First-principles data

Within r2SCAN, P_Al at the Σ3 (112)[11̄0] STGB in CsCl-type IrAl (most stable solute configuration, Γ = 1/0.88 atoms/nm²) is found to have a distance between the phosphorus solute and its closest iridium neighbor of 2.45 Å, a distance between the phosphorus solute and its closest aluminum neighbor of 2.65 Å, a QTAIM charge of the P solute of -0.04 e and a V_Voronoi of the P solute of 13.2 Å^3.